DFT results

an O vacancy with added H and OH near the interface of amorphous SiO2 on monolayer MoS2, 1.8 Å into the amorphous SiO2 from interface 1 by r2SCAN+rVV10 (remark: one site in one model; a lower structure may be missing; not checked against measurements) → passivation reaction energy (negative if exothermic) exchanging atoms with H2 molecules and O2 molecules (Fermi level at mid-gap of monolayer MoS2) -5.47 eV, passivation reaction energy (negative if exothermic) from H2O (Fermi level at mid-gap of monolayer MoS2) -2.99 eV